Computed values

a-InGaZnO (In:Ga:Zn = 4:1:1), In atom (bonded to 5 O; 3.91 Å from the defect) at an O vacancy (charge 0; the missing O was bonded to 3 In and 1 Zn; nearest metals In at 1.9 Å, In at 2.2 Å, Zn at 2.5 Å, In at 2.6 Å and Ga at 3.2 Å) by LAK on r2SCAN geometries (remark: such values missed their lab check, which had only other elements; a learned potential made the glass) → C_Q (e²qQ/h) of ¹¹⁵In 169 MHz
cubic yttrium oxide, (Ca(Y) + Ca(Y)) complex, in its lowest form at each charge by HSE06 (remark: not checked against measurements) → lowest eigenvalue of the elastic dipole tensor in charge state 0 (positive for lattice expansion) 1.0 eV, middle principal value of the elastic dipole tensor P_ij at q = 0 (positive = expands the crystal) 9.7 eV, largest principal value of the elastic dipole tensor in charge state 0 (positive for lattice expansion) 11.6 eV
AlHCl2* → AlHCl* + Cl* on the Al-terminated NiAl(100) surface by harmonic transition-state theory on RPBE//rev-vdW-DF2 → log₁₀ of the forward rate constant k_f (s⁻¹) at 200 °C 11.3, log₁₀ of the forward rate constant k_f (s⁻¹) at 300 °C 11.6, log₁₀ of the forward rate constant k_f (s⁻¹) at 400 °C 11.8, base-10 logarithm of the per-site reverse rate constant in s⁻¹ at 300 °C and unit coverages 7.0, log10 of the reaction probability per gas-surface collision at 300 °C 0.0
(101) surface of α-cristobalite SiO2 with 4.9 Q³ silanols/nm², band of the C-H stretch of CH bonded to two C and Hf (mixed with the O-H stretch of hydrogen-bonded OH bonded to Si; 11 modes per cell) at the reacting site after the step O-Hf(C5H5)2Cl* + H2O → O-Hf(C5H5)2(OH)* + HCl (earlier: HfCp2Cl2 binds at O-H and loses Cl as HCl), 1.6 nm² cell by r2SCAN+rVV10 (remark: not checked against measurements; the product may have lower forms) → absolute IR intensity A per cell (E-field perpendicular to the surface) 240 km/mol
hydroxylated wurtzite ZnO(0001), with 5.6 bridging OH per nm², Cl atom (bonded to B, and to Zn of the surface; one of 2 alike) of intact adsorbed BCl3, coverage 0.92 per nm² by r2SCAN ΔSCF on r2SCAN+rVV10 geometries (remark: not checked against measurements; the slab has an unscreened polarization field; at best metastable, as a reacted form is lower; a bond of the surface opens) → Cl 2p3/2 binding energy minus that of Cl bonded to B in gaseous BCl3 -5.17 eV, initial-state contribution to the Cl 2p3/2 core-level shift relative to Cl bonded to B in gas-phase BCl3 -3.27 eV, core-hole screening part of the Cl 2p3/2 CLS relative to Cl bonded to B in an isolated BCl3 molecule -1.90 eV
the aqueous equilibrium [Fe(C2H4NO2)(H2O)4]⁺ ⇌ [Fe(C2H4NO2)(OH)(H2O)3] + H⁺, ligand, in any protonation state: glycinate by ωB97M-V/SMD//B3LYP-D4 with 12 explicit outer waters (remark: this method missed its lab check; the method's mean absolute error on like measurements is 1.6 log units) → pKa value at 25 °C 5.4, Δ_rG⦵(25 °C) 30.7 kJ mol⁻¹
Si2Cl6 adsorbed at Co/Si-terminated CoSi(100) with 2.6 nm⁻² of pre-adsorbed Me-amd, 1.56 nm² cell, Me-amd: N,N'-dimethylacetamidinate by rev-vdW-DF2 → total net Bader charge summed over the adsorbate atoms -0.88 e, Δφ on adsorption 1.19 eV, highest-frequency harmonic mode of the adsorbate 534 cm^-1
Al2O3 on In3GaZn2O8 (both amorphous), O atom (bonded to 1 Al at 1.86 Å and 2 In at 2.02 to 2.15 Å; 4.6 Å from the defect's centre; 0.6 Å into the amorphous In3GaZn2O8 from the interface) at an O vacancy (charge 0; 1.2 Å into the amorphous Al2O3 from the interface) in a stack by HSE06 ΔSCF (remark: atoms' shifts narrowly missed their lab check; one small model of the interface) → O 1s binding energy shift relative to the average inside the defect-free amorphous In3GaZn2O8 -0.41 eV
bulk GaN (P63mc) in which titanium occupies 6.25% of the gallium positions (impurity density 2.7×10²¹ cm⁻³), periodic array of neutral dopants, at the undoped r2SCAN lattice, site symmetry m, no spin-orbit coupling by HSE06 on r2SCAN geometries (remark: not checked against measurements) → calculated undoped host band gap 3.199 eV
t-Hf0.5Zr0.5O2 (001) slab in vacuum (P42/nmc, 6 cation layers), indexed on a 3.6 × 3.6 × 5.2 Å cell, Hf and Zr in alternate planes, with 2 H2O taken up on each face per 26 Å² cell by PBEsol on r2SCAN+rVV10 geometries (remark: the same calculation in r2SCAN+rVV10 missed its lab check; the bare film is only metastable; it may have no barrier to the lower form; only metastable) → integral adsorption energy per H2O, starting from the uncovered film (negative for exothermic uptake) -1.278 eV
BN (space group F-43m), Cu on B's site, charge -1, spin 1/2, about Cs symmetry by HSE06 → summed spin population Σρ(B) 0.01 electrons, summed spin population Σρ(Cu) 0.62 electrons, summed spin population Σρ(N) 0.37 electrons
(Na, Nb) co-substituted perovskite CaTiO3 (2 Na on Ca sites and 2 Nb on Ti sites per 8 formula units), one quasi-random cell, stress-free, space group P1, pseudocubic axes a ≤ b ≤ c, single domain at 0 K and fixed strain by LDA (remark: the same calculation in r2SCAN+rVV10 missed its lab check; the perovskite cell's tilts and polarity may come from its cation order; the cell is polar, so this may be a frozen ferroelectric's response; r2SCAN+rVV10 overestimates undoped CaTiO3's permittivity) → smallest eigenvalue of the static dielectric tensor 69.6, middle eigenvalue of the static dielectric tensor 121, static dielectric constant ε_s (largest principal component) 158
RbTaO3 perovskite, stress-free, space group Pm-3m, pseudocubic axes a ≤ b ≤ c, single domain at 0 K and fixed strain by LDA (remark: the same calculation in r2SCAN+rVV10 missed its lab check; a very soft mode makes the permittivity uncertain along one axis; functionals disagree over twofold along one direction; functionals disagree on whether it's polar; the soft mode is very sensitive to the pseudopotentials) → smallest eigenvalue of the static dielectric tensor 1060
Li and Y co-doped wurtzite ZnO (8.33% and 8.33% of cation sites, respectively), stress-free, one quasi-random Zn40Li4Y4O48 cell by r2SCAN+rVV10 → ECN of Zn 3.9, average bond length of Zn 1.969 Å, ECN of Li 3.9, average bond length of Li 1.985 Å, ECN of Y 4.2, average bond length of Y 2.149 Å
amorphous Ga-Zn oxide (Ga:Zn = 1:1), O atom (bonded to 1 Ga and 2 Zn; 3.34 Å from the defect) at an O vacancy holding one H (charge -1; as H on metal; the missing O was bonded to 2 Ga and 1 Zn; nearest metals Ga at 1.2 Å, Ga at 1.7 Å, Zn at 2.7 Å, Ga at 3.5 Å and Zn at 3.6 Å) by HSE06 on r2SCAN geometries (remark: such values missed their lab check; a learned potential made the glass; metals trap two of the electrons) → NQCC C_Q for ¹⁷O 4.85 MHz
third transition state in the aqueous cleavage of the Si-O bond of Si(OSiH3)2F-OSiH3 (a cluster model of SiO2) by water (helped by F⁻), 3 further explicit waters, etchant at 1 mol/L, associative path; at this point: 2 H transfers by ωB97M-V/SMD//B3LYP-D4 → WBI of the Si–O bond to the leaving group 0.68, IAO-derived charge of the silicon center 1.90 e, IAO charge q(O) of the leaving atom -1.02 e
an O vacancy near the interface of amorphous Al2O3 on amorphous SiO2, 4.7 Å into the amorphous SiO2 from interface 1, at a site bonded to 2 Si by HSE06 (remark: one site in one model; a metastable level; the carrier is trapped on other atoms nearby; its rebonding leaves an atom further out short of a bond; this method missed its lab check) → E_t − E_v (+1/0), a-SiO2 1.88 eV, (+1/0) charge transition level below the CBM of amorphous SiO2 5.60 eV
reaction SiF3-OGa(OH)2(H2O) + H2O (aqueous Si–O cleavage, Ga silicate cluster model), 3 further explicit waters, in pure water, associative path by B3LYP-D4/C-PCM (remark: this method missed its lab check; the metal has fewer neighbors than in many solids, so may react far more easily than its film; the metal may hold too few waters; forms with a further bridge, which can be much lower, were left out) → free energy rise between the two structures that determine the ωB97M-V barrier (25 °C) 44.6 kJ mol⁻¹
gas-phase dissociative ionization e⁻ + AsMe2(OiPr) → AsMe2⁺ + OiPr + 2 e⁻ by PBE0-D3(BJ)//ωB97X-D3(BJ) (remark: not checked against measurements) → thermodynamic energy threshold E_thr at 0 K 10.83 eV
Ruddlesden-Popper Sr5Ti4O13 with 2 Sr replaced by Ba per 2 formula units, lowest arrangement found, stress-free, space group Cm by r2SCAN+rVV10 (remark: not checked against measurements) → average Sr bond length 2.706 Å, shortest bond distance involving strontium 2.463 Å, ECoN(Sr) 10.3, largest Sr displacement magnitude u_max from ideal positions 0.07 Å, average Ba bond length 2.810 Å, shortest bond distance involving barium 2.759 Å
dissociation of adsorbed SiBrN(CH3)2 into adsorbed SiN(CH3)2 and adsorbed Br on the Si-terminated (021) surface of ZrSi2 (c < a < b setting) by optB88-vdW//rev-vdW-DF2 (remark: not checked against measurements) → reaction energy with each species adsorbed separately -0.74 eV
bare ruthenium (0001) substrate, band of the symmetric Ru-C stretch of CH3 bonded to three Ru (one mode per cell) at the reacting site after the step SiMe3* → SiMe2* + Me* (earlier: SiMe3(NMe2) dissociates at its bond to NMe2), 1.0 nm² cell by rev-vdW-DF2 (remark: the product may have lower forms) → average interatomic distance in the bonds that stretch 2.282 Å
bare WC(0001), ending in W, ordered monolayer of the carboxylic acid C9H18O2 (R-COOH → RCOO* + ½ H2, R = octyl) by r2SCAN+rVV10 on rev-vdW-DF2 geometries (remark: this kind of calculation missed its lab check; at one density or more, a carboxylate has bent over, and binds through its carbon too) → grafting density giving the lowest per-molecule energy (of 3.9, 4.55 and 5.47) 5.47 molecules/nm²
bulk GaN (P63mc) in which zirconium occupies 6.25% of the gallium positions (impurity density 2.7×10²¹ cm⁻³), periodic array of neutral dopants, at the undoped r2SCAN lattice by r2SCAN (remark: the same calculation in HSE06 missed its lab check; dopant states pin the Fermi level, so the carrier count is an estimate) → SOC-induced change in the optical effective mass (undoped host, rigid-band approximation, same electron concentration) 0.0 %